{"formula": "tetragonal cesium tin arsenide CsSn4As3", "sg": "No. 123", "xc": "LDA", "calculated density [g/cm^3]": 5.705, "average nearest-neighbour interatomic distance [angstrom]": 2.979, "unit-cell edge length a [angstrom]": 4.861, "unit-cell edge length c [angstrom]": 10.25, "mean Sn-site bond distance (CN = 8) [angstrom]": 3.168}
{"formula": "orthorhombic ZnHgSSe", "sg": "No. 25", "xc": "PBE", "calculated density [g/cm^3]": 6.232, "average nearest-neighbour interatomic distance [angstrom]": 2.470, "unit-cell edge length a [angstrom]": 4.089, "b-axis lattice constant [angstrom]": 4.142, "unit-cell edge length c [angstrom]": 5.932, "mean Hg-site bond distance (CN = 4) [angstrom]": 2.639}
{"formula": "zinc blende TaC", "xc": "PBEsol", "calculated density [g/cm^3]": 11.63, "average nearest-neighbour interatomic distance [angstrom]": 2.076, "unit-cell edge length a [angstrom]": 4.794, "mean Ta-site bond distance (CN = 4) [angstrom]": 2.076, "measured": "TaC (NaCl type, Fm-3m): density = 14.5 g/cm³ (X-ray density)"}
{"formula": "orthorhombic gold bismuth hydride AuBiH4", "sg": "No. 65", "xc": "PBE+D3(BJ)", "calculated density [g/cm^3]": 8.915, "average nearest-neighbour interatomic distance [angstrom]": 1.873, "unit-cell edge length a [angstrom]": 6.616, "b-axis lattice constant [angstrom]": 7.324, "unit-cell edge length c [angstrom]": 3.152, "avg. 1NN shell distance (H site) [angstrom]": 2.056}